formula & symmetry & case & method & remark & result \\
\hline
rhodium (Rh) & Fm$\bar{3}$m, cubic & (111) cleavage with Mn replacing Rh atoms at the fracture plane, 4.0 Mn per nm² or 1 per 4 primitive cells of the plane, neutral cell, cut between atomic planes 2.19 Å apart & r²SCAN & r2SCAN probably overstates the clean faces' magnetism & maximum atomic moment m$_{max}$ at a rigid cleavage opening of 0.25 Å 3.80 Bohr magnetons; maximum atomic moment m$_{max}$ at a rigid cleavage opening of 0.45 Å 3.85 Bohr magnetons; maximum atomic moment m$_{max}$ at a rigid cleavage opening of 0.65 Å 3.88 Bohr magnetons; maximum atomic moment m$_{max}$ at a rigid cleavage opening of 0.9 Å 3.90 Bohr magnetons; maximum atomic moment m$_{max}$ at a rigid cleavage opening of 1.4 Å 3.91 Bohr magnetons; maximum atomic moment m$_{max}$ at a rigid cleavage opening of 2.2 Å 3.92 Bohr magnetons \\
dititanium nitride (Ti$_2$N) & P4$_2$/mnm, tetragonal & cleavage fracture on (100) planes, anti-rutile-type structure, cut between atomic planes 0.46 Å apart, with Ti outermost on both sides & r²SCAN & r2SCAN probably overstates the clean faces' magnetism & maximum atomic moment m$_{max}$ at a rigid cleavage opening of 1.05 Å 0.33 Bohr magnetons; maximum atomic moment m$_{max}$ at a rigid cleavage opening of 1.4 Å 0.48 Bohr magnetons; maximum atomic moment m$_{max}$ at a rigid cleavage opening of 1.9 Å 0.61 Bohr magnetons; maximum atomic moment m$_{max}$ at a rigid cleavage opening of 2.6 Å 0.67 Bohr magnetons; maximum atomic moment m$_{max}$ at a rigid cleavage opening of 3.6 Å 0.77 Bohr magnetons; largest local moment μ$_{max}$ in the unrelaxed, widely separated halves 0.87 Bohr magnetons \\
tantalum carbide (TaC) & Fm$\bar{3}$m, cubic & freestanding 0.47-nm-thick (110)-oriented thin film, 3 atomic layers & RPBE on rescaled r2SCAN geometries & - & maximum atomic magnetic moment 0.18 Bohr magnetons; minimum local magnetic moment (negative if antiparallel to the largest) -0.02 Bohr magnetons; net total of the atom-resolved magnetic moments (6-atom cell) 0.32 Bohr magnetons \\
silicon carbide (SiC) & F$\bar{4}$3m, cubic & cleavage fracture on (100) planes, cut between atomic planes 1.09 Å apart, with Si outermost on one side and C on the other & r²SCAN & may depend on the slab's thickness & largest local moment μ$_{max}$ in the unrelaxed, widely separated halves 0.57 Bohr magnetons \\